Simulation summary

r²SCAN+rVV10 gives a coherent epitaxial Ti film on Ta(100) (2 monolayers) a work function, φ of 3.34 eV, a minimum first-layer–substrate Ta distance of 2.83 angstrom, a mean Bader charge per first-layer atom of 0.56 e, a magnitude of the Hirshfeld spin moment per top-layer atom of 0.00 μ_B and a top-layer d-band center, ε_d − E_F of 1.12 eV.

ωB97X-D3(BJ) predicts that gaseous SnF4(C2H4)⁺ (doublet, in loosely held pieces, cation of: (ethylene)tetrafluorotin) has a smallest Sn–F separation of 1.859 angstrom and a smallest Sn–C separation of 3.711 angstrom.

ωB97X-D3(BJ) gives gaseous SnH(NH2)3 (name: triamidohydridotin) a Hirshfeld partial charge on tin of 0.61 e, a q_Hirshfeld(terminal H on central Sn) of -0.09 e and a Hirshfeld q(NH2) per ligand of -0.18 e.

ωB97X-D3(BJ) predicts that gaseous Ge2⁺ (quartet, cation of: digermanium) has a d(Ge–Ge) of 2.362 angstrom.

r²SCAN+rVV10 predicts that SiH2(NHtBu)2 adsorbed on bare Cu(111) (adsorbed as the whole molecule, 0.67 per square nanometre) (remark: this method missed its lab check) has an adsorption energy, defined as E(adsorbate/surface) − E(surface) − E(free adsorbate) of -1.71 eV.

hybrid DFT (HSE06) gives an In dangling-bond defect (two In–As back bonds, one In–O) in the interfacial region of HfO2 on In-terminated InAs(001) (0.3 Å into the InAs from interface 1, the upper cation-terminated (001) face of InAs against HfO2, total charge 0, reaction: In• + H2 → In-H + H) (remark: one path at one site in one model; the released atom ends up bonded, not free; not checked against measurements) an energy of the reaction-path starting point relative to the neutral dangling bond and H2 at infinite separation of 0.23 eV, a transition-state energy relative to the isolated neutral dangling bond and gas-phase H2 of 1.66 eV, an E_FS − E(DB⁰) − E(H2, gas) of 1.42 eV and a ΔE(∞), reactants and products each at infinite separation of 1.95 eV.

rev-vdW-DF2 gives solid Zr(C16H34N2O2)2 (C16H34N2O2 has SMILES CN(CCN(C)CC([O-])C(C)(C)C)CC([O-])C(C)(C)C) (molecular crystal, SG P-1, 2 f.u./primitive cell, disordered structure treated as ordered) a density of 1.232 g/cc.

In experiments on LiZn (Fd-3m), a = 6.209 Å (B32 (NaTl type)). RPBE predicts that NaTl-type LiZn [Fd-3m] has a lattice constant a of 6.2665 angstrom.

hybrid DFT (HSE06) gives Cl_O in a-Ga2O3 (mean over 3 sites with 2 Ga around the defect's anion, Fermi level at the conduction band minimum, against ½Cl2 and ½O2) (remark: a learned potential made the glass; not checked against measurements) a charged-state formation energy (q = -1) of 3.53 eV.

hybrid DFT (HSE06) gives B on Ga's site next to a vacancy of Ga in wurtzite GaN [P63mc] (charge -2, spin 1/2, about C1 symmetry, nucleus: Ga with 4 N at 1.93 to 2.00 Å, 2.0 Å from the atom with the most spin) (remark: the isotropic part lacks core polarization) a smallest-magnitude principal value of the ⁶⁹Ga hyperfine tensor of -89.7 MHz, a ⁶⁹Ga A-tensor eigenvalue of intermediate magnitude of -95.2 MHz and a ⁶⁹Ga A-tensor eigenvalue of largest magnitude of -101 MHz.

rev-vdW-DF2 predicts that the surface reaction COH_ads → OH_ads + C_ads over Ir(111) (remark: not checked against measurements) has a ΔE_rxn (species adsorbed separately) of 0.81 eV.

r²SCAN+rVV10 gives a C atom (bonded to 3 H and C) of intact adsorbed BuOH on amorphous Al2O3 with 7.2 OH groups/nm² (adsorbed at a surface density of 0.90 × 10¹⁴ per cm²) (remark: one small patch, and a learned potential made the glass; the surface is metastable, as it has a lower form) a bond distance R(C–H) of 1.09 angstrom, a C–C bond length of 1.52 angstrom and a height relative to the topmost heavy atom of the surface before adsorption of 0.8 angstrom.

ωB97M-V//ωB97X-D3(BJ) predicts that the gas-phase dissociative ionization e⁻ + GaH2(OiPr) → GaH2 + OiPr⁺ (rearranged) + 2 e⁻ (remark: not checked against measurements) has a reaction threshold energy from thermochemistry at 0 K of 9.59 eV.

B2GP-PLYP-D3(BJ)//ωB97X-D3(BJ) gives WO2F⁺ formation from gas-phase WO2F2 (e⁻ + WO2F2 → WO2F⁺ + F + 2e⁻) (remark: not checked against measurements) a reaction threshold energy from thermochemistry at 0 K of 15.68 eV.

rev-vdW-DF2 gives TiI2 adsorbed on Si-terminated C54-TiSi2(111) a shortest adsorbate-to-substrate Ti–Si bond distance of 2.63 angstrom, a shortest adsorbate-surface Ti-Ti bond length of 2.74 angstrom, a shortest adsorbate-to-substrate I–Ti bond distance of 3.05 angstrom and a maximum Ti–I bond distance in the adsorbate of 2.80 angstrom.

DFT (r2SCAN) gives an O atom (bonded to 2 Ga and 1 Zn at 1.86 to 1.96 Å) in low-density non-crystalline InGaZnO4 (mass density 5.53 g/cm³) (undefected host, quenched structure no. 4) (remark: such values missed their lab check; a learned potential made the glass) an electric quadrupole coupling constant C_Q of the O-17 nucleus of 5.59 MHz and a quadrupole asymmetry parameter η of 0.11.